- a-InGaZnO4 obtained at a quenching rate of 3 K ps⁻¹, Zn atom (bonded to 5 O; 3.29 Å from the defect) at an O vacancy holding one H (charge -1; as H on metal; the missing O was bonded to 2 Ga and 1 Zn; nearest metals Zn at 1.4 Å, Ga at 1.4 Å, Ga at 2.0 Å, Zn at 3.4 Å and Zn at 3.7 Å): HSE06 on r2SCAN geometries (remark: such values missed their lab check; a learned potential made the glass; it may ionize in a larger cell; metals trap two of the electrons, and in HSE06 such forms are almost never as stable as charge +1) quadrupole coupling C_Q of ⁶⁷Zn -34.5 MHz